With hybrid DFT (HSE06), we obtain for Ti₃W₃Ge₂Si (space group P6̄2m) (remark: without LO-TO splitting) a highest phonon wavenumber at q = 0 (without LO–TO splitting) of 478 cm^-1.
Experimentally, unstrained CaWO4 (scheelite, I41/a) has a highest zone-centre phonon of 912 cm⁻¹ (single crystal, Raman, Ag mode). With DFT (r2SCAN), we obtain for scheelite calcium tungsten oxide ([001] axis strained uniaxially by +2%) (remark: without LO-TO splitting) a highest phonon wavenumber at q = 0 (without LO–TO splitting) of 925 cm^-1.
Calculations on In₄PAsSb₂ (space group Pmm2) (under an applied pressure of 3 GPa) with DFT-PBEsol (remark: without LO-TO splitting) yield a highest phonon wavenumber at q = 0 (without LO–TO splitting) of 304 cm^-1.
With PET-OMat-S+D3(BJ) (machine-learned potential), we obtain for CdZn₇S₅Se₃ (space group P3m1) (remark: without LO-TO splitting) a highest phonon wavenumber at q = 0 (without LO–TO splitting) of 334 cm^-1.
With N12, we obtain for K₂GaH₅ (space group P4/mmm) (at the lattice parameters of K₂AlH₅) (remark: without LO-TO splitting) a highest phonon wavenumber at q = 0 (without LO–TO splitting) of 1431 cm^-1.
With DFT-PBEsol, we obtain for NiAuIn₂ (space group R3m) (remark: without LO-TO splitting) a highest phonon wavenumber at q = 0 (without LO–TO splitting) of 227 cm^-1.
With DFT (r2SCAN), we obtain for PdTe₅ (space group P2/m) (under +5.4% shear between [100] and [010]) (remark: without LO-TO splitting) a highest phonon wavenumber at q = 0 (without LO–TO splitting) of 176 cm^-1.
With DFT-PBEsol, we obtain for HfRu₂Si₂ (space group I4/mmm) (remark: without LO-TO splitting) a highest phonon wavenumber at q = 0 (without LO–TO splitting) of 520 cm^-1.
Calculations on Na₂YBiTe₄ (space group P2/m) with DFT-PBEsol (remark: without LO-TO splitting) yield a highest phonon wavenumber at q = 0 (without LO–TO splitting) of 171 cm^-1.
Calculations on In₂Ga₂PSb₃ (space group P3m1) ([0001] axis strained uniaxially by +1.6%) with vdW-DF2 (remark: without LO-TO splitting) yield a highest phonon wavenumber at q = 0 (without LO–TO splitting) of 255 cm^-1.
With AM05, we obtain for Ba₂AuCu (space group Fm3̄m) (remark: without LO-TO splitting) a highest phonon wavenumber at q = 0 (without LO–TO splitting) of 89 cm^-1.
Calculations on AgSnSb (space group F-43m) (+2.25% uniaxial strain along [001]) with PBEsol+D3(BJ) (remark: without LO-TO splitting) yield a highest phonon wavenumber at q = 0 (without LO–TO splitting) of 125 cm^-1.
Calculations on Y₆BiO₁₂ (space group R3̄) (-4.5% biaxial (112̄0) strain at constant perpendicular cell length) with DFT-PBEsol (remark: without LO-TO splitting) yield a highest phonon wavenumber at q = 0 (without LO–TO splitting) of 707 cm^-1.
Calculations on RbAlAsH (space group P3m1) with optPBE-vdW (remark: without LO-TO splitting) yield a highest phonon wavenumber at q = 0 (without LO–TO splitting) of 1590 cm^-1.
With HSEsol, we obtain for SrRuZn (space group P6̄m2) (remark: doubtful: it relaxed to a cell whose proportions differ from the given one's by over 8%; without LO-TO splitting) a highest phonon wavenumber at q = 0 (without LO–TO splitting) of 225 cm^-1.
Calculations on As₂Te₅ (space group C2/m) with rVV10 (remark: without LO-TO splitting) yield a highest phonon wavenumber at q = 0 (without LO–TO splitting) of 184 cm^-1.